Computed values

CaMg₆Gd [#187] by DFT-HSE06 -> V/N 26 Å³ per atom
TaCo₆Si₆ [#191] by DFT-PBEsol -> elastic stiffness constant C33 551.1 GPa, elastic stiffness constant C44 134.9 GPa, VRH Poisson's ratio 0.235, polycrystalline P-wave velocity 7.473 km s⁻¹, v_t (polycrystal) 4.397 km s⁻¹, elastic-constant Debye temperature T_D 643.8 K
AgInHfS3 [Cmcm], (110) surface, 7.0 Å film by DFT-r2SCAN -> calculated E_g (direct) 1.286 eV
Zr₈C₄O₃ [#12], neutral hydrogen at an interstitial site, supercell size: 30 atoms by DFT-HSE06 -> DOS within ~0.4 eV of E_F 0.288 states/eV per atom
MoW6Al [C2/m] by PET-MAD-S 1.6 (machine-learned potential) -> V/N 16 Å³ per atom
V7Co [I4/mmm] by DFT (LDA) -> calculated E_gap 0.0 eV
TaNb2W2Mo [Cmmm], (100) surface, 9.6 Å film by DFT-PBEsol -> DOS within ~0.2 eV of E_F 1.267 states/eV per atom
MoNiAu2 [P4mm], Cu substituting for Au (next to 8 Au and 4 Mo), 1 in 16 by TM (remark: doubtful: the cells may differ in a second way, such as a distortion that only some of them made, so their differences needn't come from the stated change) -> DOS within ~0.4 eV of E_F 0.652 states/eV per atom
Au₃Cu₂In [#65] by r2SCAN+SOC (remark: doubtful: it includes the strain energy of another functional's geometry) -> formation energy per atom -0.1 eV/atom
FeSi-type PdAl, zirconium incorporated on the palladium sublattice, 1/16 substitution by DFT-r2SCAN (remark: doubtful) -> energy of substitution 2.4 eV
Zr₃TiS₈, neutral sulfur vacancy (next to 1 Ti and 2 Zr) in a sheet, supercell size: 36 atoms by DFT-PBEsol (remark: doubtful: the moment doesn't fit the electron count, so bands are partly filled on this k-mesh) -> total magnetic moment per cell 1.343 Bohr magnetons, largest atomic spin magnetic moment 0.245 Bohr magnetons
B2 ruthenium aluminide, yttrium incorporated on the ruthenium sublattice, 1/16 substitution by r2SCAN+SOC -> DOS within ~0.4 eV of E_F 0.716 states/eV per atom
In4Ga4SeTe7 [Pm], Ge substituting for Ga (site 2 of 4), 1 in 8 by r2SCAN+D3(BJ) -> energy of substitution 1.4 eV
Nb₃WSeTe₇ [#8], antimony incorporated on the niobium sublattice (site 2 of 3), 1/9 substitution by rVV10 -> unit cell dimension a 6.412 Å, lattice parameter b 3.705 Å, c lattice constant 27.89 Å, average bond length at the dopant site (6 nearest neighbors) 3.053 Å, ΔV/V (per-atom volumes) 2.385 %
Ta₂NiAl₃(10-10) slab [#194], slab thickness = 13.2 Å by DFT (LDA) (remark: doubtful: it includes the strain energy of another functional's geometry) -> surface formation energy 2.6 J/m^2
ZrMoS₄ [#164], neutral sulfur self-interstitial, relative to the pure elements, supercell of 48 atoms by DFT-HSE06 (remark: doubtful: it includes the strain energy of another functional's geometry) -> defect formation energy 2.0 eV